Simulation summary

According to HSE06, La substituting for Ru in a Ru(0001)/a-Al2O3/Ru(0001) stack (electrode plane in contact with the oxide, interface 1, first shell of 1 O + 9 Ru, defect coverage 10.5×10¹³ cm⁻²) (remark: one site in one model; run without spin) has a Bader charge of the La atom of 1.49 e. At the r²SCAN+rVV10 level, a top La atom (originally bonded to 9 F) carrying 2 dmae (the surface has 2 F fewer; dmae = 2-dimethylaminoethoxide) on (0001) LaF3 (simulation cell with a 1.33 nm² cross-section parallel to the surface) (remark: a state may be metastable; crowded by its periodic images) shows a Bader charge of the La atom of 2.36 e, a total Bader charge of the ligands of -1.39 e, an outward displacement of the La atom of 0.01 Å, a length of the La atom's shortest bond to the surface of 2.43 Å and a number of the La atom's remaining bonds to the surface of 7.